Computed values

TaNbW₂ (space group Fm3̄m, #225), W_{Ta}⁰, 32-atom cell, chemical potentials of the pure elements | r2SCAN+SOC | E_f: -0.1 eV
Ga₇P₄AsSb₂ (space group Cm, #8), V_{Ga}⁰ (site 2 of 7), 28-atom cell, chemical potentials of the pure elements | r2SCAN | E_f: 4.0 eV
Cu9ZnGa2 (space group P4/mmm), neutral Cu vacancy (site 1 of 4), 48-atom cell, from the pure elements | HSE06 (remark: doubtful: it includes the strain energy of another functional's geometry) | E_f: 0.9 eV
MgRh₂Si (space group Cmcm, #63), V_{Mg}⁰, 24-atom cell, chemical potentials of the pure elements | TM (remark: doubtful: it includes the strain energy of another functional's geometry) | E_f: 3.0 eV
W3B2 (space group P4/mbm), neutral W vacancy (6-fold site), 30-atom cell, W-rich | r2SCAN+SOC | E_f: 1.7 eV
Sc₄O₅ (space group I4/m, #87), V_{O}⁰ (5-fold site), Sc-rich limit, 36-atom supercell | r2SCAN+D3(BJ)-ATM (remark: doubtful: it includes the strain energy of another functional's geometry) | E_f: 0.7 eV
Ca₂N (calcium subnitride) (space group R3̄m, #166), Oᵢ⁰, N-rich limit, 36-atom supercell | MACE-MPA-0 (machine-learned potential) | E_f: -5.0 eV
As (space group P-3m1), neutral As interstitial, 36-atom cell, from the pure elements | r2SCAN+D3(BJ) | E_f: 2.0 eV
W₃Mo₃RuIr (space group R3, #146), V_{Ir}⁰, 32-atom cell, chemical potentials of the pure elements | PBEsol | E_f: 3.9 eV
HfZrTaS₆ (space group P312, #149), Hfᵢ⁰, 27-atom cell, chemical potentials of the pure elements | HSE06+D3(BJ) (remark: doubtful: it includes the strain energy of another functional's geometry) | E_f: -2.4 eV
Fr2AsOF5 (space group I4mm), neutral As vacancy, 36-atom cell, from the pure elements | r2SCAN | E_f: 12.0 eV
CsNaHgS₂ (space group C2/m, #12), Hᵢ⁰, 30-atom cell, chemical potentials of the pure elements | PBEsol | E_f: 1.2 eV